Computed values

Compound; Symmetry; System; Theory; Remark; Result
monoclinic AuGe4GaSb4; P2; pressure: 3 GPa; r2SCAN; doubtful: this method may have relaxed the cell to another structure than the given one; electronic density of states near the Fermi level (within about 0.2 eV) 0.346 states/eV per atom
Sc2SbTe; R-3m; -; PBEsol; -; "electronic density of states near the Fermi level (within about 0.2 eV) 0.504 states/eV per atom; average band velocity magnitude at E_F 5.033 10⁵ m/s; modulus of rigidity (Hill average) 38.52 GPa; Young's modulus (Voigt–Reuss–Hill average) 97.56 GPa; C11 118.8 GPa; C12 37.61 GPa"
tetragonal MgInSnSb; P4mm; uniaxial strain ε = -0.75% along [001]; LDA; doubtful; "electronic density of states near the Fermi level (within about 0.2 eV) 0.426 states/eV per atom; average band velocity magnitude at E_F 9.087 10⁵ m/s"
tetragonal MgZrPd2; P4/mmm; -; r2SCAN; -; "electronic density of states near the Fermi level (within about 0.2 eV) 0.691 states/eV per atom; average band velocity magnitude at E_F 4.460 10⁵ m/s; energy relative to the Fm-3m phase 35.67 meV/atom"
In5AsSb4; R3m; -; PBEsol; -; electronic density of states near the Fermi level (within about 0.2 eV) 0.046 states/eV per atom
orthorhombic Ti3Ni2Cu2Al; Pmm2; -; PBEsol; -; electronic density of states near the Fermi level (within about 0.2 eV) 0.960 states/eV per atom
cubic Mo6NiGa; Pm-3; -; BEEF-vdW; -; electronic density of states near the Fermi level (within about 0.2 eV) 0.761 states/eV per atom
Pd3C; P6322; -; r2SCAN; -; electronic density of states near the Fermi level (within about 0.2 eV) 0.392 states/eV per atom
ZrFeZn5; P4/mmm; -; TM; -; "electronic density of states near the Fermi level (within about 0.2 eV) 0.608 states/eV per atom; electron spin polarization in an energy window around E_F -33.03 %; largest local spin magnetic moment μ_spin 2.276 Bohr magnetons"
orthorhombic LaPdSi2; Cmcm; (001)-plane biaxial strain: +1.5%; r2SCAN; -; "electronic density of states near the Fermi level (within about 0.2 eV) 0.386 states/eV per atom; strain energy E_s 4.755 meV/atom; direction-averaged in-plane stress σ_ip (positive for tension) 2.574 GPa"
trigonal Hg2ZnSb2; P3m1; (0001) in-plane biaxial strain of +1%, no out-of-plane cell relaxation; r2SCAN; -; "electronic density of states near the Fermi level (within about 0.2 eV) 0.405 states/eV per atom; strain energy E_s 1.601 meV/atom; direction-averaged in-plane stress σ_ip (positive for tension) 1.036 GPa"
rhombohedral NiSbSn; R-3m; (0001)-plane biaxial strain: -0.5%; rMS-RPBEl; -; electronic density of states near the Fermi level (within about 0.2 eV) 0.517 states/eV per atom
orthorhombic MoRu3; Pmm2; -; PBEsol; -; "electronic density of states near the Fermi level (within about 0.2 eV) 0.898 states/eV per atom; average band velocity magnitude at E_F 4.615 10⁵ m/s"
tetragonal Co2WGe3; P-4m2; -; HSE06; -; electronic density of states near the Fermi level (within about 0.2 eV) 0.080 states/eV per atom
orthorhombic Mg2Ni2Al; Immm; [001], [100] shear strain component = +6.75%; HSE06; -; electronic density of states near the Fermi level (within about 0.2 eV) 0.316 states/eV per atom
tetragonal La3Mn2N3P2; I4/mmm; -; HISS; -; "electronic density of states near the Fermi level (within about 0.2 eV) 0.078 states/eV per atom; electron spin polarization in an energy window around E_F -25.89 %; largest local spin magnetic moment μ_spin 2.420 Bohr magnetons"